DFT-r2SCAN gives the 189Os Mössbauer resonance in monoclinic OsSbSe (P2₁/c) an eQV_zz(Os) of -9.23 mm/s, an EFG tensor eigenvalue Vzz for Os of -13.0 ×10²¹ V/m² and an Os quadrupolar asymmetry parameter ηQ of 0.13. DFT-r2SCAN predicts that the 189Os Mössbauer resonance in tetragonal Li₂SrOs₂O₇ (I4/mmm) has an eQV_zz(Os) of -5.01 mm/s, an EFG tensor eigenvalue Vzz for Os of -7.03 ×10²¹ V/m² and an Os quadrupolar asymmetry parameter ηQ of 0.00. r2SCAN+rVV10 predicts that the 189Os Mössbauer resonance in triclinic C₁₈H₄₂O₂OsP₂ (P-1) has an eQV_zz(Os) of 35.71 mm/s, an EFG tensor eigenvalue Vzz for Os of 50.1 ×10²¹ V/m² and an Os quadrupolar asymmetry parameter ηQ of 0.80. DFT-r2SCAN predicts that the 189Os Mössbauer spectrum of FrOs2O6 (Fd-3m) has an eQV_zz(Os) of -8.05 mm/s, an EFG tensor eigenvalue Vzz for Os of -11.3 ×10²¹ V/m² and an Os quadrupolar asymmetry parameter ηQ of 0.24.